Calculated properties

r²SCAN+rVV10 gives the (10-1) surface of BiSb3S6 (space group P21/m) a surface energy per unit area of 0.28 J/m^2. r2SCAN gives Zn2OSe(103) surface (space group I-42d, No. 122) a surface energy per unit area of 0.65 J/m^2.